Simulation summary

[GGA-PBEsol] CuMnS2 [R-3m] (remark: not the ground state; doubtful: it includes the strain energy of another functional's geometry): formation energy per atom = -0.4 eV atom⁻¹
[DFT-LDA] monoclinic Sc4HfZrSi2O14 [Cm, #8]: formation energy per atom = -3.6 eV atom⁻¹
[PBEsol+SOC] trigonal TiMoN2 [P-3m1, #164]: formation energy per atom = -1.2 eV atom⁻¹
[GGA-PBE] rock-salt YSe: formation energy per atom = -1.8 eV atom⁻¹
[MACE-MPA-0 (machine-learned potential)] orthorhombic HfNbSiO6 [Imm2, #44]: formation energy per atom = -2.6 eV atom⁻¹
[GGA-PBEsol] monoclinic ZnSiO3 [Cm, #8]: formation energy per atom = -2.1 eV atom⁻¹ [observed: ZnSiO3 (phase not stated): formation enthalpy = -294.6 kcal/mol (298 K)]
[SevenNet-l3i5 (machine-learned potential)] trigonal Ga5AlP6 [P3m1, #156]: formation energy per atom = -0.5 eV atom⁻¹
[GGA-PBEsol] EuPbTi2O6 [P4/mmm]: formation energy per atom = -2.9 eV atom⁻¹
[r²SCAN] orthorhombic HfVNb2N4 [Pmm2, #25]: formation energy per atom = -1.4 eV atom⁻¹
[GGA-PBE] TbVGe [Pnma]: formation energy per atom = -0.5 eV atom⁻¹
[GGA-PBEsol] orthorhombic MoWO5 [Amm2, #38]: formation energy per atom = -2.1 eV atom⁻¹
[GGA-PBE] trigonal GeSi2C2Sn [P3m1, #156]: formation energy per atom = 0.4 eV atom⁻¹
[DFT-LDA] WMoS4 [P-6m2] (remark: doubtful: it includes the strain energy of another functional's geometry): formation energy per atom = -1.1 eV atom⁻¹
[GGA-PBE] Hg4SSe2Te [P3m1] (remark: doubtful): formation energy per atom = -0.1 eV atom⁻¹
[GGA-PBE] trigonal WTiC2 [P3m1, #156]: formation energy per atom = 0.0 eV atom⁻¹
[MACE-MPA-0 (machine-learned potential)] WVSn2S8 [C2/m]: formation energy per atom = -0.5 eV atom⁻¹
[GGA-PBE] tetragonal BaAl2ZrO6 [P4/mmm, #123]: formation energy per atom = -2.8 eV atom⁻¹
[GGA-PBEsol] orthorhombic PdNi6In5 [Imm2, #44]: formation energy per atom = -0.2 eV atom⁻¹
[DFT-LDA] cubic PdAu7 [Fm-3m, #225] (remark: doubtful: it includes the strain energy of another functional's geometry): formation energy per atom = 0.0 eV atom⁻¹
[PET-OMAD-S (machine-learned potential)] NiAs-type IrSn [P63/mmc]: formation energy per atom = -0.2 eV atom⁻¹
[r²SCAN] rhombohedral ZrMoC2 [R-3m, #166] (remark: doubtful: it includes the strain energy of another functional's geometry): formation energy per atom = -0.6 eV atom⁻¹
[GGA-PBEsol] trigonal Cd2Hg3ZnTe6 [P3m1, #156], P3m1-ordered, unlike-pair fraction 30%: formation energy per atom = -0.2 eV atom⁻¹
[AM05] Mn2IrCoGe2 [P-6m2]: formation energy per atom = -0.2 eV atom⁻¹
[PET-OMAD-S (machine-learned potential)] trigonal PtSeTe [P3m1, #156], P3m1-ordered, unlike-pair fraction 75% (remark: doubtful: it includes the strain energy of another functional's geometry): formation energy per atom = -0.4 eV atom⁻¹